Calculated properties

- (10-10)-oriented cinnabar-type HgSe surface, 6.2 Å film: HSE06@PBE calculated band gap 1.7 eV [expt.: bulk HgSe (F-43m): band gap = 0.0 eV (zero-gap material)]
- monoclinic HfZrMo2C4 (hafnium zirconium molybdenum carbide) (C2/m, #12), (010) surface, 4.7 Å film: DFT (PBEsol) calculated band gap 0.0 eV
- TiO2 (P6222), (10-11) surface, 7.8 Å film: DFT (PBE) calculated band gap 3.4 eV [expt.: bulk TiO2 (phase not stated): band gap = 3.05 eV (at T above 800 K)]
- Al5InN6 (P31m), (10-10) surface, 4.8 Å film: HSE06@PBE calculated band gap 2.8 eV